Task: estimate the r²SCAN+rVV10 result for Fm-3m Ca(111) on P63/mmc InSe(0001) (remark: this method failed a lab check: work of separation).
Answer: work of separation (WoS) 1.92 J m⁻²

Q: What does r²SCAN give for a Ta/AlSb (110) stack?
A: The areal energy density of the interface is 0.89 J m⁻².

Q: What does r²SCAN+rVV10 with HSE06 band edges give for R-3m PdCoO2(0001) on Pnma Sn2S3(001) (remark: this method failed a lab check: a barrier's change between two metals on one substrate)?
A: The Schottky barrier to the conduction band is 0.53 eV and the Schottky barrier to the valence band is 0.69 eV.

Task: estimate the r²SCAN result for a RhBi/BAs (001) stack.
Answer: areal energy density of the interface 0.52 J m⁻²

Q: What does r²SCAN give for amorphous PrTaO4 on GaN (remark: a learned potential made the glass)?
A: The gate insulator density ρ_ins is 7.133 g cm⁻³ and the gate dielectric optical permittivity ε_opt is 3.996.

Task: estimate the r²SCAN+rVV10 with HSE06 band edges result for a zinc-blende BeTe (110)/cubic AlAs (110) heterostructure (remark: this method missed its lab check).
Answer: Ec(BeTe) - Ec(AlAs) 0.64 eV

Q: What does r²SCAN+rVV10 give for Heusler Co2FeSi (110) deposited on orthorhombic Sc2Te3 (001) (remark: this method failed a lab check: work of separation)?
A: The work of separation (WoS) is 1.78 J m⁻².

Task: estimate the r²SCAN+rVV10 result for the Si-terminated A15-type V3Si (111)/AgMg (110) interface.
Answer: interfacial cleavage energy 2.28 J m⁻², work of adhesion (limited to the metal's work of cohesion) 2.18 J m⁻², contact angle 0 deg and vertical distance across the interface 1.79 angstrom

Q: What does r²SCAN+rVV10 give for fcc Ag (111) deposited on cubic FeNi3 (111)?
A: The work of separation (WoS) is 2.81 J m⁻², the shortest interfacial contact distance is 2.51 angstrom and the contact potential difference Φ(Ag) − Φ(FeNi3) is -0.64 eV.

Task: estimate the r²SCAN+rVV10 with HSE06 band edges result for Al3Sc(111) on LaInO3(100) (orthorhombic perovskite structure).
Answer: Schottky barrier to the conduction band 0.73 eV

Task: estimate the r²SCAN with hybrid band edges result for GaN covered by a-Ga0.6Ge0.4O1.7 (remark: a learned potential made the glass; this method failed a lab check: barrier for electrons).
Answer: electron tunneling barrier 0.851 eV

Task: estimate the r²SCAN+rVV10 with HSE06 band edges result for a γ′-Cu3Al (001)/rock-salt KH (100) Schottky contact (remark: this method failed a lab check: a barrier's change between two metals on one substrate).
Answer: Schottky barrier to the conduction band 0.71 eV and Schottky barrier to the valence band 3.80 eV

Task: estimate the HSE06 + SOC result for the GaAs/Al0.5625Ga0.4375As0.625P0.375 interface, coherently strained to (001)-oriented GaAs.
Answer: Ec(Al0.5625Ga0.4375As0.625P0.375) - Ec(GaAs) 0.141 eV, Ev(GaAs) - Ev(Al0.5625Ga0.4375As0.625P0.375) 0.448 eV, computed band gap Eg of GaAs 1.304 eV and computed band gap Eg of Al0.5625Ga0.4375As0.625P0.375 1.893 eV

Q: What does r²SCAN with HSE06 band edges give for crystalline Ti3Nb in contact with a-HfO2, interfacial oxygen 7 nm⁻² (remark: a learned potential made the glass; doubtful)?
A: The Schottky barrier to the valence band is 4.176 eV.

Task: estimate the r²SCAN+rVV10 result for trigonal SiTe2 (10-10) deposited on zinc-blende ZnTe (110).
Answer: shortest interfacial contact distance 2.66 angstrom and interface dipole potential step ΔV -0.18 eV

Task: estimate the dielectric-dependent PBE0 result for single-layer MoSe2 covered by a-Al0.5Zr0.5O1.27N0.32 (remark: a learned potential made the glass; this method failed its lab check).
Answer: computed Eg,ins 4.922 eV

Q: What does r²SCAN+rVV10 give for fcc Au (111) deposited on HfO2 (011) (Pbca)?
A: The shortest interfacial contact distance is 2.21 angstrom and the interface dipole potential step ΔV is 0.48 eV.

Task: estimate the r²SCAN+rVV10 with dielectric-dependent hybrid r²SCAN band edges result for F-43m ZnTe(110) on F-43m CuI(110) (remark: not checked against measurements).
Answer: Ev(ZnTe) - Ev(CuI) 0.11 eV and Ec(ZnTe) - Ec(CuI) -0.53 eV

Q: What does dielectric-dependent PBE0 give for GaN covered by a-Hf0.9Y0.1O1.95 (remark: a learned potential made the glass)?
A: The computed Eg,ins is 6.167 eV.

Task: estimate the r²SCAN result for largely disordered PbSr in contact with a-ZrO2, interfacial oxygen 7 nm⁻² (remark: a learned potential made the glass).
Answer: work function of the separated electrode 3.592 eV

Task: estimate the r²SCAN+rVV10 with HSE06 band edges result for F-43m AlP(110) on I-42d CuGaSe2(110) (remark: this method missed its lab check).
Answer: Ec(AlP) - Ec(CuGaSe2) 0.16 eV

Q: What does r²SCAN give for Te in place of Si at the interface of MoSi2(110) on Si(001) (1.12×10¹⁴ per cm²) (remark: an idealized interface; this method failed its lab check)?
A: The Schottky barrier height for electrons is 0.24 eV and the p-type SBH is 0.54 eV.

Task: estimate the r²SCAN+rVV10 result for cubic Ba3SnO (100) deposited on orthorhombic Sb2Se3 (100) (remark: this method failed a lab check: work of separation).
Answer: work of separation (WoS) 1.52 J m⁻²

Task: estimate the r²SCAN result for a TiTe/GaN (10-10) stack.
Answer: areal energy density of the interface -1.16 J m⁻²

Task: estimate the r²SCAN+rVV10 result for the B-type pentoxide-type Nb2O5 (111)/Pd (111) interface.
Answer: vertical distance across the interface 1.88 angstrom

Task: estimate the r²SCAN+rVV10 with HSE06 band edges result for the wurtzite-type GaN (11−20)/Cu3Au (111) interface.
Answer: Schottky barrier to the conduction band 1.46 eV

Q: What does r²SCAN+rVV10 give for SiO2 (101) (P41212) deposited on single-layer GaSe (remark: an idealized interface; this method failed its lab check)?
A: The frozen-ion A/C of the interface is -0.1 m²/F and the ΔEOT in the optical (ion-clamped) limit is 0.0 angstrom.

Task: estimate the r²SCAN+rVV10 result for a tetragonal CdZnTe2 (112) [zincblende (110)]/cubic InAs (110) heterostructure, coincidence cell 2 (remark: not checked against measurements).
Answer: Ev(CdZnTe2) - Ev(InAs) -0.01 eV and Ec(CdZnTe2) - Ec(InAs) 1.08 eV

Task: estimate the r²SCAN+rVV10 with HSE06 band edges result for a body-centered tetragonal In (101)/cubic RbGeI3 (110) Schottky contact (remark: this method failed a lab check: a barrier's change between two metals on one substrate).
Answer: Schottky barrier to the conduction band 0.10 eV and Schottky barrier to the valence band 0.26 eV

Q: What does r²SCAN give for amorphous SiO2/largely crystalline HfO2 with an oxide layer of 50% Sr and 50% Ta (remark: a learned potential made the glass)?
A: The Vth change is -0.627 V, the thickness increase is 2.927 angstrom and the relative energy per cation (crystalline oxide = 0) is -0.667 eV.

Q: What does a dielectric-dependent hybrid + SOC give for the β-AlInxGa1−xO3 (x = 0.5)/β-(AlxGa1−x)2O3 (x = 0.25) interface, coherently strained to (−201)-oriented β-Ga2O3?
A: The Ec(β-Al0.5Ga1.5O3) - Ec(β-AlIn0.5Ga0.5O3) is 0.044 eV, the computed band gap Eg of β-AlIn0.5Ga0.5O3 is 5.128 eV and the computed band gap Eg of β-Al0.5Ga1.5O3 is 5.409 eV.

Task: estimate the r²SCAN result for a NbH2/ZnO (10-10) stack.
Answer: areal energy density of the interface 0.93 J m⁻²